Calculated properties

Bi2In4S9(101)/Ta3N5(001) stack by r²SCAN+rVV10 -> work of separation 1.04 J/m^2, shortest interfacial contact distance 2.53 angstrom, interface dipole (ID) -0.20 eV